V<sub>5</sub>Si<sub>3</sub> (001) (I4/mcm); DFT (r2SCAN); surface energy: 2.45 J/m²
Os2GeSi (P21); DFT (r2SCAN); net moment: 0.00 μB per atom
GeS<sub>2</sub> (110) (Ibam); r2SCAN+rVV10; ionization potential: 6.66 eV
GaTe (R-3m); an optimally tuned hybrid with spin-orbit coupling; calculated band gap: 0.86 eV [expt.: GaTe (layered, C2/m): band gap 1.66 eV (300 K)]
In2TaNbO6 (Imm2); DFT (r2SCAN); density: 6.68 g/cm³; energy above competing phases: 59 meV/atom; cohesive energy: 5.99 eV/atom
Cu<sub>3</sub>BaSi<sub>4</sub>O<sub>12</sub> (C2/m); r2SCAN+U; bulk modulus: 103 GPa
ordered CoSb<sub>1.5</sub>As<sub>0.5</sub> (100) (P2<sub>1</sub>); RPBE; adsorption energy of H by RPBE: -0.01 eV
Sb2SeS2 (R-3m); r2SCAN+rVV10; volume: 25.3 Å³ per atom
Al<sub>6</sub>CON<sub>4</sub> (P2<sub>1</sub>); DFT (r2SCAN); volume: 10.6 Å³ per atom
Rh<sub>3</sub>InTe<sub>2</sub>S<sub>3</sub> (001) (P2<sub>1</sub>2<sub>1</sub>2<sub>1</sub>); r2SCAN+rVV10 (remark: may be polar); surface energy: 1.01 J/m²
ordered Ge<sub>0.1</sub>Si<sub>0.9</sub> (I-4); HSE06+D3; calculated band gap: 1.06 eV
N<sub>8</sub>O<sub>16</sub>P<sub>8</sub>BrF<sub>47</sub> (Cmm2); HSE06+D3; calculated band gap with spin-orbit coupling: 2.74 eV; density: 2.52 g/cm³; energy above competing phases: 27 meV/atom
Ca2AuAs (P21/m), (100) surface; DFT (r2SCAN); ionization potential: 3.44 eV
CsRb<sub>2</sub>Cu<sub>3</sub>As<sub>2</sub>O<sub>8</sub> (R-3m), O vacancy; the study of a defect (r2SCAN, against HSE06's band edges); mid-gap formation energy of an O vacancy at the oxygen-poor limit: 0.37 eV
Cd4PS2Cl (I-4); r2SCAN+rVV10; bulk modulus: 52 GPa
ordered InAs<sub>0.25</sub>P<sub>0.75</sub> (P-43m); r2SCAN+rVV10; density: 4.98 g/cm³; energy above competing phases: 4 meV/atom; cohesive energy: 3.38 eV/atom
NiLu (211) (Pm-3m), non-spin-polarized; DFT (r2SCAN); work function: 3.17 eV
Ru<sub>3</sub>ZrC (Pm-3m); DFT (r2SCAN); volume: 13.5 Å³ per atom
Ti7Sn16TeO48 (Cmmm); HSEsol; volume: 11.4 Å³ per atom
ordered Mg<sub>0.5</sub>Zn<sub>0.5</sub>As<sub>2</sub> (F222); DFT (r2SCAN); net moment: 0.00 μB per atom
ordered In<sub>0.5</sub>Ga<sub>0.5</sub>As (Pca2<sub>1</sub>), neutral In vacancy; r2SCAN+rVV10; change of the net moment by a vacancy: 0.00 μB
Bi<sub>3</sub>LuO<sub>6</sub> (P-1); r2SCAN+U; volume: 17.3 Å³ per atom
Li8PbCd3Sn4S15 (Pm); DFT (r2SCAN); net moment: 0.00 μB per atom
LiKO (P4/nmm); hybrid DFT (HSE06); volume: 13.2 Å³ per atom
uranium hafnium carbide (UHf3C4) (C2/m), (001) face; RPBE (remark: on (001), next to C, Hf and U); transition-state energy for splitting N2 in RPBE: 0.35 eV; energy of N2's fragments side by side in RPBE: -1.54 eV
BaPdPtTlIn (P4/nmm); DFT (r2SCAN) (remark: with spin-orbit coupling); energy above competing phases: 32 meV/atom
Mg2Ti3O8 (P63mc); hybrid DFT (HSE06); calculated least direct gap: 4.52 eV
defect chalcopyrite In<sub>2</sub>CdTe<sub>4</sub> (110); the study of adsorption in HSE06+D4 (starting from r2SCAN+rVV10's structures); adsorption energy of O by HSE06+D4: 1.60 eV; adsorption energy of S by HSE06+D4: 0.37 eV; adsorption energy of O less that of S by HSE06+D4: 1.23 eV
MgCs<sub>2</sub>F<sub>4</sub> (I4/mmm); hybrid DFT (HSE06); calculated band gap: 8.45 eV
AuNb<sub>2</sub>TaC<sub>2</sub>S (R3m); DFT (r2SCAN); bulk modulus: 192 GPa
InSb<sub>2</sub>Se<sub>3</sub>S<sub>3</sub> (101) (Cm); r2SCAN+rVV10; surface energy: 0.23 J/m²
Ag<sub>2</sub>Pt<sub>6</sub>LuNaB<sub>2</sub> (0001) (P6/mmm); DFT (r2SCAN); work function: 3.52 eV